Within GGA-PBEsol, a neutral Sc monovacancy in MgScGa (space group P31m) (27 atoms per supercell) is found to have a density of electronic states g(E) within roughly 0.4 eV on either side of the Fermi level of 0.507 states/eV per atom.
CdAs₄ (space group P2₁/c) was studied in BEEF-vdW, where its density of electronic states g(E) within roughly 0.4 eV on either side of the Fermi level equals 0.112 states/eV per atom.
N-site B in Hf₃Zn₃N (space group Fd3̄m) (sublattice concentration 1/4) was studied in N12, where its density of electronic states g(E) within roughly 0.4 eV on either side of the Fermi level equals 0.577 states/eV per atom.
Within GGA-PBEsol, Ru-site Pt (site 4 of 4) in Ta₃NbRu₄ (space group P4/mmm) (dopant: Pt, 6.25%) is found to have a density of electronic states g(E) within roughly 0.4 eV on either side of the Fermi level of 0.825 states/eV per atom.
Within HSE, Rh substituting for Mo (site 1 of 2) in MoN (space group P63/mmc) (1 in 16) is found to have a density of electronic states g(E) within roughly 0.4 eV on either side of the Fermi level of 0.302 states/eV per atom.
Within GGA-PBEsol, a neutral Sr vacancy in BaSr2AlO (space group Pmmm) (30-atom cell) is found to have a density of electronic states g(E) within roughly 0.4 eV on either side of the Fermi level of 0.709 states/eV per atom.
CaTaN₂ (space group R3̄m) was studied in GGA-PBEsol, where its density of electronic states g(E) within roughly 0.4 eV on either side of the Fermi level equals 0.310 states/eV per atom.
Within r2SCAN+rVV10, Ba₂ScIrO₆ (space group Fm3̄m) is found to have a density of electronic states g(E) within roughly 0.4 eV on either side of the Fermi level of 0.284 states/eV per atom, a near-EF spin polarization of -80.77 % and a largest local spin magnetic moment μ_spin of 0.942 μ_B.
Within BEEF-vdW, RhPtCu2 (space group P4/mmm) is found to have a density of electronic states g(E) within roughly 0.4 eV on either side of the Fermi level of 1.358 states/eV per atom.
Si-site Be in B20 NiSi (dopant: Be, 25%) was studied in vdW-DF3-opt2, where its density of electronic states g(E) within roughly 0.4 eV on either side of the Fermi level equals 0.315 states/eV per atom.
Within GGA-PBEsol, a neutral Rh monovacancy in YRhBC (space group P4/nmm) (32 atoms per supercell) is found to have a density of electronic states g(E) within roughly 0.4 eV on either side of the Fermi level of 0.375 states/eV per atom.
Within optPBE-vdW, In substituting for Al (11-fold site) in Ba7Al13 (space group P-3m1) (1 in 26) is found to have a density of electronic states g(E) within roughly 0.4 eV on either side of the Fermi level of 0.490 states/eV per atom.
Nb-site Li in NbO (space group Pm3̄m) (dopant: Li, 8.33%) was studied in MN12-L, where its density of electronic states g(E) within roughly 0.4 eV on either side of the Fermi level equals 0.328 states/eV per atom.
La₈Si₅As (space group I4̄) was studied in WC, where its density of electronic states g(E) within roughly 0.4 eV on either side of the Fermi level equals 0.690 states/eV per atom.
Within PBEsol+SOC, GdCoSi₃ (space group Fmm2) is found to have a density of electronic states g(E) within roughly 0.4 eV on either side of the Fermi level of 0.380 states/eV per atom, a largest local spin magnetic moment μ_spin of 6.696 μ_B and a maximum absolute local orbital moment of 0.066 μ_B.
Within BEEF-vdW, Mn4CoPd2Ni (space group I4/mmm) is found to have a density of electronic states g(E) within roughly 0.4 eV on either side of the Fermi level of 0.489 states/eV per atom, a near-EF spin polarization of -15.37 % and a largest local spin magnetic moment μ_spin of 3.664 μ_B.